First-principles data

Compound, Symmetry, System, Functional, Average transverse strain [%]
Zn₂Mg₂SeTe₃, R3m, uniaxial [112̄0] strain of -2%, hybrid DFT (HSE06), 0.584